Q: What does rev-vdW-DF2 give for RuCp(CO) adsorbed on Ru(10-15)?
A: The shortest Ru(adsorbate)–Ru(surface) bond length is 2.51 angstrom, the nearest surface Ru distance from adsorbate C is 2.06 angstrom, the length of the longest Ru-C bond within the adsorbed species is 2.14 angstrom, the longest carbon-carbon bond length in the adsorbate is 1.48 angstrom and the intramolecular C–O bond length of the adsorbed species is 1.19 angstrom.